Computed values

According to r2SCAN, a Ga atom (bonded to 4 O; 2.26 Å from the defect) at an O vacancy holding two H (charge 0; as two H on metals; the missing O was bonded to 2 Ga and 1 Zn; nearest metals Ga at 2.0 Å, Zn at 2.0 Å, Ga at 2.3 Å, Ga at 3.2 Å and Ga at 3.2 Å) in amorphous Ga-Zn-O with Ga:Zn = 2:1 (remark: not checked against measurements; a learned potential made the glass; with the core hole its sign may differ) has an initial-state Ga 1s binding-energy shift (relative to its element's mean in the defect-free film) of 0.48 eV and an initial-state Ga 1s binding-energy shift (relative to the same atom without the defect) of 0.85 eV.

At the r2SCAN level, a Ga atom (bonded to 4 O; 3.98 Å from the defect) at interstitial H (charge +1; as a hydroxyl; nearest metals Zn at 2.5 Å, Ga at 2.5 Å, Ga at 2.6 Å, Zn at 2.6 Å and Ga at 2.7 Å) in amorphous indium gallium zinc oxide with an atomic ratio of In:Ga:Zn = 1:4:1 (remark: not checked against measurements; a learned potential made the glass; without the cell's charged background, about 0.2 eV higher per unit of positive charge; with the core hole its sign may differ) shows an initial-state Ga 1s binding-energy shift (relative to its element's mean in the defect-free film) of 0.41 eV and an initial-state Ga 1s binding-energy shift (relative to the same atom without the defect) of 0.14 eV.

According to r2SCAN, a Ga atom (bonded to 5 O; 3.07 Å from the defect) at an O vacancy with one H 2.8 Å away (charge -1; as H on metal; the missing O was bonded to 2 In and 2 Ga; the metals nearest to the vacant site are In at 1.8 Å, Ga at 1.9 Å, In at 2.2 Å, Ga at 2.5 Å and Ga at 3.6 Å) in amorphous In-Ga oxide (In:Ga = 2:1) (remark: not checked against measurements; a learned potential made the glass; metals trap two of the electrons, and in HSE06 such forms are almost never as stable as charge +1; includes a lasting rearrangement of the glass; without the cell's charged background, about 0.2 eV higher per unit of positive charge; with the core hole its sign may differ) has an initial-state Ga 1s binding-energy shift (relative to its element's mean in the defect-free film) of -0.32 eV and an initial-state Ga 1s binding-energy shift (relative to the same atom without the defect) of 0.11 eV.

At the r2SCAN level, a Ga atom (bonded to 4 O; to 5 O without the defect; 2.19 Å from the defect) at an O vacancy (charge 0; the missing O was bonded to 1 In and 2 Ga; nearest metals Ga at 1.6 Å, In at 1.7 Å, Ga at 2.2 Å, Zn at 2.9 Å and In at 3.1 Å) in amorphous indium gallium zinc oxide with an atomic ratio of In:Ga:Zn = 2:3:1 (remark: not checked against measurements; a learned potential made the glass; with the core hole its sign may differ) shows an initial-state Ga 1s binding-energy shift (relative to its element's mean in the defect-free film) of 0.58 eV and an initial-state Ga 1s binding-energy shift (relative to the same atom without the defect) of 0.18 eV.

At the r2SCAN level, a Ga atom (neighbours O at 1.82, 1.87, 1.88, 1.93 and 2.21 Å; nearest metal Ga at 2.97 Å; 2.5 Å from the defect) at interstitial H (charge +1; as a hydroxyl; nearest metals In at 2.5 Å, Ga at 2.5 Å, In at 2.6 Å, In at 2.7 Å and Zn at 2.8 Å) in amorphous indium gallium zinc oxide with an atomic ratio of In:Ga:Zn = 3:1:2 (remark: not checked against measurements; a learned potential made the glass; without the cell's charged background, about 0.2 eV higher per unit of positive charge; with the core hole its sign may differ) shows an initial-state Ga 1s binding-energy shift (relative to its element's mean in the defect-free film) of -0.19 eV and an initial-state Ga 1s binding-energy shift (relative to the same atom without the defect) of -0.15 eV.

At the r2SCAN level, a Ga atom (bonded to 4 O; 3.69 Å from the defect) at an O vacancy (charge +2; the missing O was bonded to 1 In and 2 Ga; nearest metals In at 1.9 Å, Ga at 2.2 Å, Ga at 2.7 Å, Ga at 3.4 Å and Ga at 3.5 Å) in amorphous In-Ga-Zn oxide (In:Ga:Zn = 3:2:1) (remark: not checked against measurements; a learned potential made the glass; includes a lasting rearrangement of the glass; without the cell's charged background, about 0.2 eV higher per unit of positive charge; with the core hole its sign may differ) shows an initial-state Ga 1s binding-energy shift (relative to its element's mean in the defect-free film) of -0.28 eV and an initial-state Ga 1s binding-energy shift (relative to the same atom without the defect) of -0.34 eV.

At the r2SCAN level, a Ga atom (bonded to 5 O; to 6 O without the defect; 2.23 Å from the defect) at an O vacancy (charge +2; the missing O was bonded to 2 In and 2 Ga; nearest metals Ga at 2.2 Å, Ga at 2.3 Å, In at 2.3 Å, In at 2.4 Å and Ga at 3.6 Å) in amorphous In-Ga-O with In:Ga = 3:1 (remark: not checked against measurements; a learned potential made the glass; without the cell's charged background, about 0.2 eV higher per unit of positive charge; with the core hole its sign may differ) shows an initial-state Ga 1s binding-energy shift (relative to its element's mean in the defect-free film) of 0.27 eV and an initial-state Ga 1s binding-energy shift (relative to the same atom without the defect) of 0.41 eV.

At the r2SCAN level, a Ga atom (bonded to 4 O; 3.86 Å from the defect) at interstitial H (charge -1; as a hydroxyl; nearest metals Ga at 2.5 Å, Ga at 2.5 Å, Ga at 2.7 Å, Ga at 2.9 Å and Ga at 3.1 Å) in a-Ga<sub>2</sub>O<sub>3</sub> (remark: not checked against measurements; a learned potential made the glass; metals trap two of the electrons; without the cell's charged background, about 0.2 eV higher per unit of positive charge; with the core hole its sign may differ) shows an initial-state Ga 1s binding-energy shift (relative to its element's mean in the defect-free film) of 0.04 eV and an initial-state Ga 1s binding-energy shift (relative to the same atom without the defect) of -0.08 eV.

At the r2SCAN level, a Ga atom (with a share of the trapped electrons; neighbours O at 1.90, 1.94 and 2.16 Å; nearest metal Ga at 2.62 Å; 3.17 Å from the defect) at interstitial H (charge -1; as a hydroxyl; nearest metals Ga at 2.5 Å, In at 2.6 Å, Ga at 2.8 Å, In at 2.9 Å and Ga at 2.9 Å) in amorphous In-Ga-O with In:Ga = 1:2 (remark: not checked against measurements; a learned potential made the glass; metals trap two of the electrons, and in HSE06 such forms are almost never as stable as charge +1; includes a lasting rearrangement of the glass; without the cell's charged background, about 0.2 eV higher per unit of positive charge; with the core hole its sign may differ) shows an initial-state Ga 1s binding-energy shift (relative to its element's mean in the defect-free film) of 0.15 eV and an initial-state Ga 1s binding-energy shift (relative to the same atom without the defect) of -0.23 eV.

According to r2SCAN, a Ga atom (neighbours O at 1.84, 1.84 and 1.94 Å; H at 1.54 Å; nearest metal Ga at 2.96 Å; 1.54 Å from the defect) at an O vacancy holding one H (charge -1; as H on metal; the missing O was bonded to 3 Ga; nearest metals Ga at 1.8 Å, Ga at 1.8 Å, Ga at 1.9 Å, Zn at 3.6 Å and Ga at 3.6 Å) in amorphous Ga-Zn-O with Ga:Zn = 5:1 (remark: not checked against measurements; a learned potential made the glass; metals trap two of the electrons; without the cell's charged background, about 0.2 eV higher per unit of positive charge; with the core hole its sign may differ) has an initial-state Ga 1s binding-energy shift (relative to its element's mean in the defect-free film) of -0.29 eV and an initial-state Ga 1s binding-energy shift (relative to the same atom without the defect) of -0.34 eV.

At the r2SCAN level, a Ga atom (bonded to 5 O; 3.92 Å from the defect) at interstitial H (charge -1; as H on metal; nearest metals In at 1.8 Å, In at 2.0 Å, Ga at 3.2 Å, Zn at 3.3 Å and Ga at 3.5 Å) in amorphous indium gallium zinc oxide with an atomic ratio of In:Ga:Zn = 3:1:1 (remark: not checked against measurements; a learned potential made the glass; usually not the lowest form at this charge; without the cell's charged background, about 0.2 eV higher per unit of positive charge; with the core hole its sign may differ) shows an initial-state Ga 1s binding-energy shift (relative to its element's mean in the defect-free film) of -0.22 eV and an initial-state Ga 1s binding-energy shift (relative to the same atom without the defect) of 0.04 eV.

At the r2SCAN level, a Ga atom (bonded to 5 O; 3.74 Å from the defect) at interstitial H (charge +1; as a hydroxyl; nearest metals Ga at 2.4 Å, Ga at 2.5 Å, Ga at 2.7 Å, Ga at 2.7 Å and In at 3.5 Å) in amorphous In-Ga-O with In:Ga = 1:5 (remark: not checked against measurements; a learned potential made the glass; includes a lasting rearrangement of the glass; without the cell's charged background, about 0.2 eV higher per unit of positive charge; with the core hole its sign may differ) shows an initial-state Ga 1s binding-energy shift (relative to its element's mean in the defect-free film) of -0.21 eV and an initial-state Ga 1s binding-energy shift (relative to the same atom without the defect) of -0.10 eV.

According to r2SCAN, a Ga atom (bonded to 4 O; 2.46 Å from the defect) at interstitial H (charge -1; as a hydroxyl; nearest metals Zn at 2.2 Å, Ga at 2.5 Å, Zn at 2.5 Å, Zn at 2.7 Å and Ga at 3.0 Å) in amorphous Ga-Zn-O with Ga:Zn = 1:1 (remark: not checked against measurements; a learned potential made the glass; metals trap two of the electrons; without the cell's charged background, about 0.2 eV higher per unit of positive charge; with the core hole its sign may differ) has an initial-state Ga 1s binding-energy shift (relative to its element's mean in the defect-free film) of -0.29 eV and an initial-state Ga 1s binding-energy shift (relative to the same atom without the defect) of -0.33 eV.

At the r2SCAN level, a Ga atom (bonded to 4 O; 3.57 Å from the defect) at interstitial H (charge -1; as a hydroxyl; nearest metals Zn at 2.3 Å, Zn at 2.4 Å, Zn at 2.4 Å, Zn at 2.7 Å and Ga at 2.9 Å) in amorphous Ga-Zn oxide (Ga:Zn = 1:2) (remark: not checked against measurements; a learned potential made the glass; it may ionize in a larger cell; metals trap two of the electrons, and in HSE06 such forms are almost never as stable as charge +1; includes a lasting rearrangement of the glass; without the cell's charged background, about 0.2 eV higher per unit of positive charge; with the core hole its sign may differ) shows an initial-state Ga 1s binding-energy shift (relative to its element's mean in the defect-free film) of 0.10 eV and an initial-state Ga 1s binding-energy shift (relative to the same atom without the defect) of 0.09 eV.

According to r2SCAN, a Ga atom (neighbours O at 1.81, 1.83, 1.83 and 1.86 Å; nearest metal Zn at 2.75 Å) in amorphous indium gallium zinc oxide with an atomic ratio of In:Ga:Zn = 2:1:1 (defect-free, quenched sample 8) (remark: not checked against measurements; a learned potential made the glass) has an initial-state Ga 1s binding-energy shift (relative to its element's mean in the defect-free film) of -0.48 eV.

According to r2SCAN, a Ga atom (bonded to 4 O; 3.34 Å from the defect) at interstitial H (charge -1; as H on metal; nearest metals Ga at 1.7 Å, Zn at 1.7 Å, Zn at 2.7 Å, Ga at 3.3 Å and Ga at 3.3 Å) in a-InGaZnO<sub>4</sub> (remark: not checked against measurements; a learned potential made the glass; usually not the lowest form at this charge; includes a lasting rearrangement of the glass; without the cell's charged background, about 0.2 eV higher per unit of positive charge; with the core hole its sign may differ) has an initial-state Ga 1s binding-energy shift (relative to its element's mean in the defect-free film) of -0.16 eV and an initial-state Ga 1s binding-energy shift (relative to the same atom without the defect) of -0.11 eV.

At the r2SCAN level, a Ga atom (neighbours O at 1.90, 1.95, 1.98 and 2.03 Å; H at 1.69 Å; nearest metal Zn at 2.82 Å; 1.69 Å from the defect) at an O vacancy with one H 3.9 Å away (charge -1; as H on metal; the missing O was bonded to 1 Ga and 3 Zn; the metals nearest to the vacant site are Ga at 1.6 Å, Zn at 1.6 Å, Ga at 2.0 Å, Ga at 3.2 Å and Ga at 3.3 Å) in amorphous indium gallium zinc oxide with an atomic ratio of In:Ga:Zn = 1:3:2 (remark: not checked against measurements; a learned potential made the glass; it may ionize in a larger cell; metals trap two of the electrons, and in HSE06 such forms are almost never as stable as charge +1; without the cell's charged background, about 0.2 eV higher per unit of positive charge; with the core hole its sign may differ) shows an initial-state Ga 1s binding-energy shift (relative to its element's mean in the defect-free film) of 0.26 eV and an initial-state Ga 1s binding-energy shift (relative to the same atom without the defect) of 0.05 eV.

According to r2SCAN, a Ga atom (with a share of the trapped electrons; neighbours O at 1.87, 1.91 and 1.94 Å; nearest metal Zn at 2.46 Å; 1.51 Å from the defect) at an O vacancy with one H 2.1 Å away (charge -1; as H on metal; the missing O was bonded to 1 Ga and 3 Zn; the metals nearest to the vacant site are Ga at 1.5 Å, Zn at 1.7 Å, Zn at 1.8 Å, Zn at 2.0 Å and Zn at 3.3 Å) in amorphous indium gallium zinc oxide with an atomic ratio of In:Ga:Zn = 1:1:2 (remark: not checked against measurements; a learned potential made the glass; it may ionize in a larger cell; metals trap two of the electrons, and in HSE06 such forms are almost never as stable as charge +1; without the cell's charged background, about 0.2 eV higher per unit of positive charge; with the core hole its sign may differ) has an initial-state Ga 1s binding-energy shift (relative to its element's mean in the defect-free film) of -0.04 eV and an initial-state Ga 1s binding-energy shift (relative to the same atom without the defect) of 0.12 eV.

At the r2SCAN level, a Ga atom (bonded to 4 O; 3.60 Å from the defect) at an O vacancy holding one H (charge +1; as H on metal; the missing O was bonded to 2 Ga and 1 Zn; nearest metals Ga at 1.7 Å, Zn at 2.0 Å, Ga at 2.9 Å, Zn at 3.1 Å and Ga at 3.4 Å) in amorphous Ga-Zn-O with Ga:Zn = 1:5 (remark: not checked against measurements; a learned potential made the glass; without the cell's charged background, about 0.2 eV higher per unit of positive charge; with the core hole its sign may differ) shows an initial-state Ga 1s binding-energy shift (relative to its element's mean in the defect-free film) of 0.27 eV and an initial-state Ga 1s binding-energy shift (relative to the same atom without the defect) of 0.13 eV.

At the r2SCAN level, a Ga atom (bonded to 4 O; 3.81 Å from the defect) at an O vacancy (charge +2; the missing O was bonded to 1 Ga and 2 Zn; nearest metals Zn at 2.1 Å, Zn at 2.3 Å, Ga at 2.9 Å, Zn at 3.1 Å and Zn at 3.2 Å) in amorphous indium gallium zinc oxide with an atomic ratio of In:Ga:Zn = 1:1:4 (remark: not checked against measurements; a learned potential made the glass; without the cell's charged background, about 0.2 eV higher per unit of positive charge; with the core hole its sign may differ) shows an initial-state Ga 1s binding-energy shift (relative to its element's mean in the defect-free film) of 0.28 eV and an initial-state Ga 1s binding-energy shift (relative to the same atom without the defect) of 0.12 eV.

At the r2SCAN level, a Ga atom (bonded to 4 O; 3.81 Å from the defect) at an O vacancy (charge 0; the missing O was bonded to 2 In and 1 Ga; nearest metals Ga at 1.6 Å, In at 2.0 Å, In at 2.3 Å, In at 3.6 Å and In at 3.7 Å) in amorphous In-Ga-O with In:Ga = 1:1 (remark: not checked against measurements; a learned potential made the glass; with the core hole its sign may differ) shows an initial-state Ga 1s binding-energy shift (relative to its element's mean in the defect-free film) of 0.18 eV and an initial-state Ga 1s binding-energy shift (relative to the same atom without the defect) of 0.00 eV.

According to r2SCAN, a Ga atom (neighbours O at 1.85, 1.86 and 1.87 Å; H at 1.56 Å; nearest metal In at 3.12 Å; 1.56 Å from the defect) at interstitial H (charge -1; as H on metal; nearest metals Ga at 1.6 Å, Zn at 2.6 Å, Ga at 2.8 Å, Zn at 2.9 Å and In at 3.0 Å) in amorphous indium gallium zinc oxide with an atomic ratio of In:Ga:Zn = 1:2:1 (remark: not checked against measurements; a learned potential made the glass; usually not the lowest form at this charge; includes a lasting rearrangement of the glass; without the cell's charged background, about 0.2 eV higher per unit of positive charge; with the core hole its sign may differ) has an initial-state Ga 1s binding-energy shift (relative to its element's mean in the defect-free film) of -0.46 eV and an initial-state Ga 1s binding-energy shift (relative to the same atom without the defect) of -0.34 eV.